Crystal & System & Functional & Remark & ω$_{harm}$ [1/cm] \\
\hline
α-cristobalite SiO2(101) with 4.9 single silanols per nm² & loss peak (mostly the O-H stretch of weakly hydrogen-bonded OH bonded to Si; the higher in wavenumber of 2 such) in the infrared difference spectrum (after less before, reacting groups only, field normal to the surface, 20 cm-1 line width) of the step O-HfCl3* + Me2NNH2 → O-HfCl2(NHNMe2)* + HCl (earlier: HfCl4 binds at O-H and loses Cl as HCl), 1.6 nm² cell & r2SCAN+rVV10 & such values missed their lab check in r2SCAN+rVV10; the product may have lower forms & 3776 \\